formula, symmetry, case, theory, mean isomer shift against CaSnO3 or SnO2 [mm/s]
tetragonal Ba2Au4ZnSn3, "P-4m2, tetragonal", tin-119 Mössbauer spectra, r2SCAN meta-GGA, 1.96
VNi15Sn4, P4/mmm, 119Sn Mössbauer spectrum, r2SCAN meta-GGA, 1.38
monoclinic CoSn6Sb, "C2/m, monoclinic", tin-119 Mössbauer spectra, r2SCAN meta-GGA, 2.40
orthorhombic Y4CuSn8, "Pmm2, orthorhombic", tin-119 Mössbauer spectra, r2SCAN meta-GGA, 2.09
tetragonal Ba2CaPd4Sn3, "P-4m2, tetragonal", tin-119 Mössbauer spectra, r2SCAN meta-GGA, 1.85
monoclinic Ba3Sn2P4, "P21/c, monoclinic", tin-119 Mössbauer spectra, r2SCAN+rVV10, 1.74
ottemannite Sn2S3, Pnma, 119Sn Mössbauer spectrum, r2SCAN+rVV10, 2.30
hexagonal ZrMn6Sn6, "P6/mmm, hexagonal", tin-119 Mössbauer spectra, r2SCAN meta-GGA, 1.84
monoclinic Cu4SnS4, "P21/c, monoclinic", tin-119 Mössbauer spectra, r2SCAN meta-GGA, 1.84
orthorhombic BaMnSnS4, "Fdd2, orthorhombic", tin-119 Mössbauer spectra, r2SCAN+rVV10, 1.33
cubic Co3Sn7, "Im-3m, cubic", tin-119 Mössbauer spectra, r2SCAN meta-GGA, 2.06
monoclinic La4NiSn2, "P21/m, monoclinic", tin-119 Mössbauer spectra, r2SCAN meta-GGA, 1.87